Computed values

rev-vdW-DF2 gives the reaction SiHN(C(CH3)(NCH3))(CH3)* → Me-amd* + SiH* on Cu(111) (Me-amd: N,N'-dimethylacetamidinate) (remark: this method missed its lab check) an activation energy (Ea) relative to the adsorbed reactant state of 0.46 eV. r2SCAN-D4//ωB97X-D3(BJ) predicts that the reaction SnH2F2(g) + e⁻ → SnHF2⁺(g) + H(g) + 2e⁻ (remark: not checked against measurements) has a thermodynamic threshold energy at 0 K of 11.96 eV. LDA predicts that Te:Hf0.5Zr0.5O2 in the antipolar Pbca phase, 12.5 cation% Te (stress-free, one quasi-random Hf14Zr14Te4O64 cell) (remark: not checked against measurements) has a theoretical Eg (counting any defect levels) of 2.85 eV. PBEsol on r2SCAN+rVV10 geometries gives perovskite-phase SrTiO3 ((111) film at +1% biaxial strain, space group Cc, pseudocubic axes a ≤ b ≤ c) (remark: not checked against measurements) a mean O Born charge Z* parallel to a of -3.14 e, a mean Born charge of oxygen in the b direction of -3.18 e and a mean Z*cc(O) of -3.16 e. transition-state theory on HSE06-D3(BJ)//r2SCAN+rVV10 predicts that the reaction Cl* + BuSH → SBu* + HCl (BuSH = butanethiol) on SiO2(101) (α-cristobalite, 4.9 surface Cl/nm²) (1.63 nm² cell, gas at 10 Pa) (remark: r2SCAN+rVV10 missed its lab check on sticking probabilities) has an Arrhenius activation energy for reaction from the adsorbed state (250 °C) of 1.42 eV, a log10(k/s⁻¹) from the adsorbed state at 250 °C of -2.2, a decadic logarithm of the reverse reaction rate constant, k in s⁻¹, at 250 °C of 0.4 and a log10 of the reactive sticking coefficient at 250 °C of -15.5. r2SCAN+rVV10//rev-vdW-DF2 predicts that SiHOC(CH3)(CHC(CH3)(O))* → acac* + SiH* on Ru(0001) (acac: acetylacetonate) (remark: the same calculation in rev-vdW-DF2 missed its lab check) has an activation energy (Ea) relative to the adsorbed reactant state of 0.50 eV. transition-state theory on HSE06-D3(BJ)//r2SCAN+rVV10 predicts that the reaction Si2H6(g) + H* → Si2H5* + H2(g) (exchange with a surface group; the molecule's Si atom gives one of its own H atoms to the leaving group, and takes the surface's) at a surface Si atom at a step's edge on H-covered Si(001)-2×1 with unrebonded SB steps (4.73 nm² cell) (remark: not checked against measurements) has a log10 k_ads→TS (k in s⁻¹) at 800 °C of 4.0 and a log10 k_ads→TS (k in s⁻¹) at 1000 °C of 5.5. transition-state theory on HSE06-D3(BJ)//r2SCAN+rVV10 gives MoO2Cl2 adsorbed on a full inhibitor layer of (dimethylamino)trimethylsilane (bound by SiMe3(NMe2) + H* → SiC3H9* + C2H7N; 2.7 per nm²), less one molecule per cell, on a-Al2O3 (7.2 OH/nm²) (1.11 nm² cell, gas at 10 Pa) (remark: not checked against measurements; one patch of a glass that a learned potential made; the slab has a lower form; with estimated vibrations) a log10 of the equilibrium site occupancy (fraction of sites) by the intact molecule at 400 °C, neglecting reactions of -1.4. PBE0-D3(BJ)//ωB97X-D3(BJ) predicts that the gas-phase ligand-exchange reaction TiF4 + AlH(CH3)2 → TiHF3 + Al(CH3)2F (remark: not checked against measurements) has a ΔH_rxn at 298 K of 5.0 kJ mol⁻¹. ωB97M-V//ωB97X-D3(BJ) predicts that the gas-phase dissociative ionization e⁻ + Co(CO)(NO)(OH2) → Co(CO)(NO) + H2O⁺ + 2 e⁻ (remark: not checked against measurements; spin-contaminated) has a thermodynamic threshold energy at 0 K of 13.22 eV. r2SCAN+rVV10//rev-vdW-DF2 predicts that Si-terminated HfSi(210) (lattice constants b < c < a) with adsorbed HfCl (remark: the same calculation in rev-vdW-DF2 missed its lab check) has a formation energy E_f with respect to solid hafnium and gaseous HCl and H2 of -1.26 eV. r²SCAN gives nitrogen incorporated in place of oxygen in an amorphous In-Ga-O network (In-to-Ga ratio of 1 to 5) (at an O site originally bonded to Ga at 1.87 Å, Ga at 1.94 Å, In at 2.16 Å, Fermi level at the conduction band minimum, against ½N2 and ½O2) (remark: a learned potential made the glass; not checked against measurements, and a related check on crystals missed; a single hole may be bound too weakly; one site in one model) an E_form, charge state 0 of 4.46 eV. HSE gives face-centered tetragonal indium metal (r2SCAN structure) a vF (Fermi-surface average) of 18.3 ×10⁵ m/s. PBEsol on HSE06 geometries gives the O vacancy (VO) in hafnon (hafnium(IV) silicate) (charge -3, spin 1/2, about Cs symmetry, nucleus: Hf with 7 O at 2.09 to 2.38 Å and 1 Hf at 3.06 Å, 3.06 Å from the atom with the most spin) (remark: the state is in doubt) a spin density integrated over the atom's Voronoi cell of 0.097 electrons. r²SCAN predicts that an O atom (bonded to 2 In and 1 Zn at 1.94 to 2.14 Å) in amorphous In-Ga-Zn oxide (In:Ga:Zn = 3:1:1) (defect-free, quenched sample 1) (remark: such values missed their lab check; a learned potential made the glass) has a ¹⁷O NMR quadrupolar coupling parameter C_Q of -4.99 MHz and an EFG asymmetry parameter η of 0.82. r2SCAN+rVV10 predicts that the reaction Si-O + NH3 → Si-NH2 + H-O of one molecule with one Si-O bond in fluorosilicate glass (SiOF) with 7% F (modelled as Si36F8O68) (at one 1.63 Å bond picked for a low transition state and for a low product, with the attacked Si bonded to 4 O, and the leaving O to 2 Si at an angle of 123° to the bond, with the molecule beside it, before it reacts) (remark: the glass is a bond-switching model; other bonds change too) has a Bader charge on the attacked Si atom of 3.25 e, a q_Bader(leaving O) of -1.64 e, a net Bader charge on the reacting molecule's N of -1.26 e and a Bader effective charge of the H atom that undergoes transfer of 0.45 e.